Formula & Space group & Case & Functional & Remark & Electron effective mass [electron masses] \\
\hline
orthorhombic AlBN$_{2}$ & Pmm2, no. 25 & external pressure of 3 GPa & rev-vdW-DF2 & - & 0.45 \\
monoclinic SnGeSi$_{4}$N$_{8}$ & Pm, no. 6 & under biaxial strain of +2.4% in the (001) plane & PBE & - & 0.37 \\
ZrO2 & Pca21 & +2% biaxial strain in the (100) plane, other dimensions held & mBJ & doubtful & 2.05 \\
ZnP2O6 & Cc & +1% uniaxial strain along [100] & PBEsol & - & 0.52 \\